DFT results

Task: estimate the r2SCAN+rVV10 result for a ferroelectric o-phase (Pca21) ZrO2 (001) layer between two grounded Ti-terminated TiN (111) contacts (8 cation planes thick, rock-salt TiN strained to fit the film, abrupt single-domain model, polarization counted from cubic fluorite, with 1/2 F added for each outermost cation at its top interface, polarized away from the top interface) (remark: not checked against measurements; includes any change in the interface's reconstruction).
Answer: energy change from the stoichiometric interface (relative to F2 at 0 K, uncorrected) -4.82 eV per F added

Task: estimate the PBEsol on r2SCAN+rVV10 geometries result for a shorted capacitor of polar (Pca21) ZrO2 (001) between W(110) electrodes (8 cation planes thick, bcc W strained to fit the film, abrupt single-domain model, polarization counted from cubic fluorite, with 1/2 F added for each outermost cation at its top interface, polarized toward the top interface) (remark: not checked against measurements; includes any change in the interface's reconstruction).
Answer: energy change from the stoichiometric interface (relative to F2 at 0 K, uncorrected) -3.79 eV per F added